## rhombohedral Bi2Te3 (R-3m), tantalum at an interstitial site (Ta_{i})
HSE06 hybrid DFT results
d_min(Ta–Te), q = +5: 2.69 Å
d_min(Ta–Te), q = +4: 2.80 Å
d_min(Ta–Te), q = +3: 2.83 Å
d_min(Ta–Te), q = +2: 2.83 Å
d_min(Ta–Te), q = +1: 2.78 Å